Simulation summary

Calculations on bond scission in adsorbed CH2OH yielding HCHO* + H* on the Ni/Si termination of NiSi(010) (Miller indices for b < a < c) with rev-vdW-DF2 (remark: this method missed its lab check) yield an intrinsic activation energy of the surface step, from the adsorbed reactant of 0.35 eV. Calculations on the reaction SnI2(g) + e⁻ → SnI⁻(g) + I(g) with PBE0-D3(BJ)//ωB97X-D3(BJ) (remark: not checked against measurements) yield a thermochemical reaction threshold ΔE(0 K) of 1.16 eV.